With DFT (r2SCAN), we obtain for a-Te$_{0.63}$Si$_{0.37}$ (remark: a learned potential made the glass) a low-frequency dielectric constant of 11.663.
Calculations on a-Al$_{0.29}$Si$_{0.27}$B$_{0.23}$Ca$_{0.21}$O$_{1.53}$ with DFT (r2SCAN) (remark: a learned potential made the glass) yield a low-frequency dielectric constant of 6.729.
With DFT (r2SCAN), we obtain for amorphous Hf57W38La5 oxide (remark: a learned potential made the glass) a low-frequency dielectric constant of 14.396.
With DFT (r2SCAN), we obtain for a-Hf$_{0.54}$Ti$_{0.22}$Nb$_{0.13}$Al$_{0.11}$O$_{2.01}$ (remark: a learned potential made the glass) a low-frequency dielectric constant of 19.694.
Calculations on a-Si$_{0.52}$Sr$_{0.4}$Mg$_{0.08}$O$_{1.52}$ with DFT (r2SCAN) (remark: a learned potential made the glass) yield a low-frequency dielectric constant of 8.348.
Calculations on amorphous In91W9 oxide with DFT (r2SCAN) (remark: a learned potential made the glass) yield a low-frequency dielectric constant of 17.464.
With DFT (r2SCAN), we obtain for non-crystalline (SiO2)0.958(La2O3)0.042 (remark: a learned potential made the glass) a low-frequency dielectric constant of 4.958.
With DFT (r2SCAN), we obtain for amorphous silicon lanthanum oxynitride (La/(Si+La) = 0.28, N/(N+O) = 0.69) (remark: a learned potential made the glass) a low-frequency dielectric constant of 13.257.
Calculations on a-Ta$_{0.6}$Hf$_{0.4}$O$_{2.3}$ with DFT (r2SCAN) (remark: a learned potential made the glass) yield a low-frequency dielectric constant of 19.303.
With r²SCAN+rVV10, we obtain for a-Se$_{0.5}$Te$_{0.26}$Ge$_{0.24}$ (remark: a learned potential made the glass) an ε$_{s}$ of 11.9.
With DFT (r2SCAN), we obtain for a-As$_{0.35}$Si$_{0.3}$S$_{0.23}$Te$_{0.12}$ (remark: a learned potential made the glass) a low-frequency dielectric constant of 11.729.
With DFT (r2SCAN), we obtain for a-Sn$_{0.67}$Zn$_{0.17}$In$_{0.16}$O$_{x}$ (remark: a learned potential made the glass) a low-frequency dielectric constant of 14.308.
Calculations on a-Hf$_{0.34}$Ti$_{0.27}$La$_{0.21}$Ba$_{0.18}$O$_{1.72}$ with DFT (r2SCAN) (remark: a learned potential made the glass) yield a low-frequency dielectric constant of 20.092.
Calculations on a-Hf$_{0.86}$Y$_{0.14}$O$_{1.93}$ with DFT (r2SCAN) (remark: a learned potential made the glass) yield a low-frequency dielectric constant of 20.511.
With DFT (r2SCAN), we obtain for amorphous silicon-carbon-nitrogen-hydrogen (54 at.% Si, 11 at.% C, 21 at.% N and 14 at.% H, 2.229 g/cc) (remark: a learned potential made the glass) a low-frequency dielectric constant of 11.701.
With DFT (r2SCAN), we obtain for a-In$_{0.4}$Zn$_{0.29}$Ga$_{0.16}$Mg$_{0.15}$O$_{1.28}$ (remark: a learned potential made the glass) a low-frequency dielectric constant of 14.591.